DFT results

r2SCAN meta-GGA run on Ti-V-Mo compound Ti3VMo (No. 11) finished: E_f = -0.1 eV/atom
r2SCAN meta-GGA run on Yb5Re2O12 (ytterbium rhenium oxide) (No. 12) finished: magnetization M = 0.2 Bohr magnetons per atom
r2SCAN+rVV10 shifted to the HSE06 gap run on SF7B (No. 62) finished: E_onset (direct absorption, α = 1/μm) = 7.60 eV, theoretical offset of the absorption onset above the band gap = 0.02 eV, E_onset (direct absorption, α = 10/μm) = 7.64 eV, direct-transition absorption coefficient α(589 nm) = 0.00 per μm, photovoltaic efficiency limit of a 0.5 μm film from direct optical transitions = 0.0 %
r2SCAN meta-GGA run on Ti6Co2N (titanium cobalt nitride) (No. 14) finished: density of electronic states at ε_F = 0.74 per eV per atom